With a mean-field microkinetic model on optB88-vdW//rev-vdW-DF2 (worse than guessing on published processes), we obtain for thermal (plasma-free) ALD of Ru on Ru(10-11), Ru(tmm)(CO)3 + H2O chemistry (doses: 10 Pa for 2 s then 100 Pa for 10 s, with 5 s purges, tmm: trimethylenemethane) (remark: this model missed its lab check; the model has no sink for the precursor's carbon, so any that stays limits growth; self-limited growth) a net Ru deposition per ALD cycle at 400 °C of 5.8 atoms/nm².
With harmonic transition-state theory on rev-vdW-DF2, we obtain for the step Ta(N(CH3)2)5(NH3)* -> Ta(N(CH3)2)4(NH3)* + N(CH3)2* on the N-terminated ε-TaN(10-11) slab (remark: this method missed its lab check on barriers) a log10 k_fwd (s⁻¹) at 200 °C of 12.6, a log10 k_fwd (s⁻¹) at 300 °C of 12.6, a log10 k_fwd (s⁻¹) at 400 °C of 12.6 and a common logarithm of the rate constant of the back reaction in s⁻¹ per site, at 300 °C and unit coverages of -12.0.
With r2SCAN with HSE06 band edges, we obtain for Ta on Zn's site in MgZn3Se4 in P-43m (an ordered alloy) (remark: such peaks were too low in GaN) a vertical emission energy for radiative electron capture by the +2 state of 1.21 eV.
Calculations on the nearest metal to an H on metal at interstitial H (charge -1) in a-InGaZnO (In:Ga:Zn = 2:3:1) with HSE06 ΔSCF on r2SCAN geometries (remark: not checked against measurements; a learned potential made the glass; without the cell's charged background, about 0.2 eV higher per unit of positive charge; some sites include a lasting rearrangement of the glass; most sites probably have a lower form) yield a mean Zn 2p core-level binding-energy shift over 6 Zn sites (relative to the Zn mean in the defect-free film) of -0.02 eV, a lowest Zn 2p binding energy shift among 6 Zn sites with respect to the Zn average in the defect-free film of -0.35 eV, a Zn 2p core-level binding energy shift relative to the Zn average in the defect-free film (maximum over 6 sites where the atom is Zn) of 0.70 eV, an average Zn 2p binding energy of the 3 sites bonded to 3 O and 1 H minus the average for Zn in the defect-free film of 0.24 eV and an average Zn 2p binding energy of the 3 sites bonded to 4 O and 1 H minus the average for Zn in the defect-free film of -0.29 eV.
With HSEsol, we obtain for La on Zr's site next to P on Si's site in ZrSiO4 in I41/amd (in its lowest form at each charge) (remark: not checked against measurements) a defect relaxation volume for q = 0 of 15.0 Å3, a strain derivative of the formation energy in charge state 0 under tensile biaxial strain in the (001) plane of -345 meV/%, a rate of change of the formation energy with uniaxial-stress tensile strain along [100], q = 0, lowest value over orientations of -165 meV/% and a highest slope of formation energy vs. tensile strain among defect orientations, uniaxial stress along [100], charge 0 of -162 meV/%.
Calculations on the gas-phase reaction BF(CH3)2 + HF → BF2CH3 + CH4 with transition-state theory with Eckart tunneling on CCSD(T)//ωB97X-D3(BJ) (remark: the same calculation in ωB97M-V missed its lab check on rates) yield a log₁₀ of the second-order rate constant (cm³ molecule⁻¹ s⁻¹) in the infinite-pressure limit at 100 °C of -27.1, a log₁₀ of the second-order rate constant (cm³ molecule⁻¹ s⁻¹) in the infinite-pressure limit at 200 °C of -24.2, a log₁₀ of the second-order rate constant (cm³ molecule⁻¹ s⁻¹) in the infinite-pressure limit at 300 °C of -22.2 and a log₁₀ of the second-order rate constant (cm³ molecule⁻¹ s⁻¹) in the infinite-pressure limit at 400 °C of -20.8.
With HSE06 hybrid DFT, we obtain for an O vacancy with added 2 F near the interface of HfO2 on Ge(001) (0.4 Å into the amorphous HfO2 from interface 1, the upper (001) face of Ge against HfO2) (remark: one site in one model; one charge is only metastable; includes a wider rearrangement of the stack; this method missed its lab check) an ε(0/-1) − E_VBM, Ge of 1.12 eV and an ε(0/-2) − E_VBM, Ge of 0.87 eV.
Calculations on interstitial Ti in monoclinic HfO2 in P21/c (charge 0, atom: O with 1 Ti at 2.06 Å and 3 Hf at 2.09 to 2.16 Å, 2.1 Å from the defect) with HSE06 ΔSCF on r2SCAN geometries (remark: such values missed their lab check; the ground state's spin is unsure) yield an O 1s XPS chemical shift vs. the equivalent site in the defect-free crystal of 0.35 eV and a ΔEB(O 1s) relative to the perfect-crystal O site average of 0.09 eV.